{"compound": "RbKTi4(PO4)6", "space_group": "R-3", "method": "r2SCAN shifted to the HSE06 gap", "direct absorption edge (α = 1 μm⁻¹) [eV]": 4.60, "computed absorption onset relative to the band gap [eV]": 0.10, "direct absorption edge (α = 10 μm⁻¹) [eV]": 4.71, "direct absorption coefficient at 589 nm [per μm]": 0.00, "ideal solar conversion efficiency of a 0.5 micron thick PV cell without phonon-assisted absorption [%]": 0.0}